Calculated properties

- intermediate in the aqueous cleavage of the Si-Si bond of Si(SiH3)(OH)2-SiH3 (a cluster model of silicon) by water, 2 further explicit waters, in pure water, direct path with no adduct; at this point: with the bond broken and a new group on the center: B3LYP-D4/C-PCM length of the Si–Si bond to the leaving group 4.093 Å
- single Mg atom on freestanding 1H-phase WSe₂ monolayer with both Se atoms removed from each of two neighbouring columns: r2SCAN+rVV10 (remark: not checked against measurements; leaving the opening costs more) penetration barrier through the sheet from the most stable site 1.82 eV